{"compound": "SrPtAl2", "space_group": "R-3m, no. 166", "system": "point defect B_i (q = 0), 32-atom cell", "method": "r²SCAN", "maximum host-atom displacement [Å]": 0.841}
{"compound": "LaTaN2O", "space_group": "Pmc2_1, no. 26", "system": "point defect V_N (q = 0) (4-fold site), 40-atom cell", "method": "r²SCAN", "maximum host-atom displacement [Å]": 0.427}
{"compound": "SrPt2GaGe", "space_group": "P4/nmm", "system": "neutral Ga interstitial, 30-atom cell", "method": "r²SCAN", "maximum host-atom displacement [Å]": 1.044}
{"compound": "CuRhSiS4", "space_group": "Imma, no. 74", "system": "point defect Si_i (q = 0), 56-atom cell", "method": "r²SCAN", "maximum host-atom displacement [Å]": 1.657}
{"compound": "Hf4SnC2As", "space_group": "P-6m2, no. 187", "system": "point defect Sn_i (q = 0), 32-atom cell", "method": "r²SCAN", "maximum host-atom displacement [Å]": 0.965}
{"compound": "K2HF", "space_group": "R-3m, no. 166", "system": "point defect Cu_i (q = 0), 52-atom cell", "method": "r²SCAN", "maximum host-atom displacement [Å]": 1.122}
{"compound": "InBiSe2", "space_group": "R3m", "system": "neutral Bi interstitial, 28-atom cell", "method": "r²SCAN", "maximum host-atom displacement [Å]": 2.236}
{"compound": "MnFe6Ga", "space_group": "P-6m2, no. 187", "system": "point defect He_i (q = 0), 24-atom cell", "method": "GGA-PBEsol", "remark": "doubtful", "maximum host-atom displacement [Å]": 0.301}
{"compound": "Hf2Se3", "space_group": "P-31c", "system": "neutral Hf interstitial, 40-atom cell", "method": "r²SCAN", "maximum host-atom displacement [Å]": 0.091}
{"compound": "La2AuGa7", "space_group": "P-4m2", "system": "neutral C interstitial, 30-atom cell", "method": "r²SCAN", "maximum host-atom displacement [Å]": 0.353}
{"compound": "Sc8C3N", "space_group": "R-3m, no. 166", "system": "point defect H_i (q = 0), 48-atom cell", "method": "r²SCAN", "maximum host-atom displacement [Å]": 0.021}
{"compound": "trigonal K2SiH6", "system": "point defect V_Si (q = 0), 54-atom cell", "method": "r²SCAN", "maximum host-atom displacement [Å]": 2.483}
{"compound": "NpSi2", "space_group": "C2/c, no. 15", "system": "point defect Si_i (q = 0), 24-atom cell", "method": "GGA-PBEsol", "maximum host-atom displacement [Å]": 0.460}
{"compound": "Ta5AlSi2", "space_group": "I4/mcm, no. 140", "system": "point defect H_i (q = 0), 32-atom cell", "method": "r²SCAN", "maximum host-atom displacement [Å]": 0.044}
{"compound": "Sr2CoPtN", "space_group": "P4/mmm, no. 123", "system": "point defect V_Sr (q = 0), 30-atom cell", "method": "r²SCAN", "maximum host-atom displacement [Å]": 0.538}
{"compound": "PdNiGe", "space_group": "P4/nmm, no. 129", "system": "point defect Ge_Pd (q = 0), 24-atom cell", "method": "r²SCAN", "maximum host-atom displacement [Å]": 0.293}